{"formula": "reaction in which Br2 in water oxidizes the zinc–sulfur bond of the ZnS model cluster Zn(OH)(H2O)2-SH", "case": "explicit solvation by 3 extra waters, 1 molar etchant, oxidation in more than one elementary step", "xc": "ωB97M-V/C-PCM//B3LYP-D4", "remark": "this method missed its lab check; the vibrations don't confirm a saddle; includes the metal's uptake of water; the metal may hold too few waters", "ΔG(isolated reactants → TS3) at 25 °C with the Zn-Br bond forming in TS3 [kJ/mol]": -150.3}
{"formula": "neutral Si–O bond hydrolysis in Si(OH)2F–OSi(OH)3 (SiO2 cluster model) in water", "case": "microsolvated with 1 extra H2O, in neat H2O, associative (via adduct)", "xc": "LC-ωPBE-D3(BJ)/SMD//B3LYP-D4", "remark": "this method missed its lab check; in ωB97M-V/SMD it lies below a neighboring minimum, so is no barrier from that side", "relative Gibbs energy of TS3 (Si-O scission, 25 °C, separated reactants = 0) [kJ/mol]": 54.3}
{"formula": "breaking of the Ge-Si bond in a cluster model of SiGe, GeH2F-SiH3, on reaction with HF2⁻ in the aqueous phase", "case": "associative pathway, 3 additional explicit waters, etchant concentration 1 mol/L", "xc": "ωB97M-V/C-PCM//B3LYP-D4", "remark": "this method missed its lab check; in ωB97M-V/SMD it lies below a neighboring minimum, so is no barrier from that side", "Gibbs energy ΔG at 25 °C of the third TS referenced to the separated reactants (Ge–F bond formation accompanied by 2 hydrogen transfers) [kJ/mol]": 147.1}
{"formula": "the aqueous oxidation of the In-P bond of In(OH)2(H2O)-PH2 (a cluster model of InP) by H2O2", "case": "no further explicit waters, etchant at 1 mol/L, multistep oxidation", "xc": "ωB97M-V/C-PCM//B3LYP-D4", "remark": "this method missed its lab check; probably too high, as this functional overestimates saddles with a long O-O bond; includes the metal's uptake of water; the metal may hold too few waters", "free energy of transition state 3 relative to the isolated reactants, P-O bond forming while the In-P and O-O bonds break with H transfer, 25 °C [kJ/mol]": 121.7}
{"formula": "Si–N bond cleavage by H3PO4 together with H3O⁺ in the silicon nitride cluster model Si(OH)F2-NHSiH3 in aqueous solution", "case": "explicit solvation by 3 extra waters, 1 molar etchant in preassociated form, associative channel", "xc": "r2SCAN-D4/SMD//B3LYP-D4", "remark": "this method missed its lab check; no saddle was found, so a constrained structure stands in for it", "relative Gibbs energy of TS3 (Si-N scission, 25 °C, separated reactants = 0) [kJ/mol]": 15.9}
{"formula": "attack of F⁻(aq) that cleaves the Zr–O linkage in ZrF3–OSi(OH)3 (a molecular model of zirconium silicate)", "case": "explicit solvation by 3 further H2O, 1 mol dm⁻³ etchant, mechanism in which the metal first coordinates the new ligand", "xc": "ωB97M-V/SMD//B3LYP-D4", "remark": "this method missed its lab check; no saddle was found, so a constrained structure stands in for it; includes the metal's uptake of water; the metal may hold too few waters; forms with a further bridge, which can be much lower, were left out", "relative Gibbs energy of TS3 (Zr-O scission, 25 °C, separated reactants = 0) [kJ/mol]": -56.5}
{"formula": "scission of the Si-N bond of Si(NHSiH3)F2-NHSiH3 (a Si3N4 model cluster) by HF2⁻ in aqueous solution", "case": "associative pathway, 3 additional explicit waters, etchant concentration 1 mol/L", "xc": "ωB97M-V/SMD//B3LYP-D4", "remark": "this method missed its lab check", "ΔG(isolated reactants → TS3) at 25 °C with the Si-O bond forming in TS3 [kJ/mol]": 21.7, "Gibbs free energy of the fourth intermediate (adduct) relative to the separated reactants at 25 °C [kJ/mol]": 0.8, "free-energy change at 25 °C on going from the separated reactants to the fourth transition state (in which Si–N breaks and H is transferred) [kJ/mol]": 5.4}
{"formula": "hydrolysis of B-N in B(OH)2-NHBH2 (boron nitride cluster model) in aqueous solution", "case": "in neat water with 3 additional explicit waters, associative route", "xc": "LC-ωPBE-D3(BJ)/SMD//B3LYP-D4", "remark": "this method missed its lab check; in ωB97M-V/SMD it lies below a neighboring minimum, so is no barrier from that side", "relative Gibbs energy of TS3 (B-N scission, 25 °C, separated reactants = 0) [kJ/mol]": 62.2}
{"formula": "breaking of the Si-O bond in a cluster model of SiO2, SiF3-OSi(OH)3, on reaction with HF2⁻ in the aqueous phase", "case": "associative pathway, 6 additional explicit waters, etchant concentration 1 mol/L", "xc": "ωB97M-V/SMD//B3LYP-D4", "remark": "this method missed its lab check; in ωB97M-V/SMD it lies below a neighboring minimum, so is no barrier from that side", "free energy of the H-transfer transition state TS3 relative to the isolated reactants at 25 °C [kJ/mol]": -45.5}
{"formula": "neutral-water hydrolysis of the Si-N bond of Si(NH2)2-NH in the Si(NH2)2NH(SiH2NH)3 ring (a silicon nitride cluster)", "case": "in neat water with 3 additional explicit waters, associative route", "xc": "LC-ωPBE-D3(BJ)/SMD//B3LYP-D4", "remark": "this method missed its lab check; in ωB97M-V/SMD it lies below a neighboring minimum, so is no barrier from that side", "free energy of the H-transfer transition state TS3 relative to the isolated reactants at 25 °C [kJ/mol]": 31.9}
{"formula": "combined attack of HF and H3O⁺ on a Ge(OH)-OGeOH cluster representing GeO with Ge–O bond rupture in aqueous medium", "case": "explicit solvation by 3 extra waters, 1 molar etchant in preassociated form, associative channel", "xc": "PBE0-D3(BJ)/SMD//B3LYP-D4", "remark": "this method missed its lab check; in ωB97M-V/SMD it lies below a neighboring minimum, so is no barrier from that side", "free energy of the H-transfer transition state TS3 relative to the isolated reactants at 25 °C [kJ/mol]": -38.9}
{"formula": "aqueous cleavage of the Si-H bond of SiH-H on an edge of a ten-atom cage cut from silicon and capped with H, as on a (100) face (a cluster model of silicon) by OH⁻ with N(CH3)4⁺", "case": "explicit solvation by 3 extra waters, 1 molar etchant in preassociated form, associative channel", "xc": "r2SCAN-D4/SMD//B3LYP-D4", "remark": "this method missed its lab check; in ωB97M-V/SMD it lies below a neighboring minimum, so is no barrier from that side", "free energy of the H-transfer transition state TS3 relative to the isolated reactants at 25 °C [kJ/mol]": 31.6}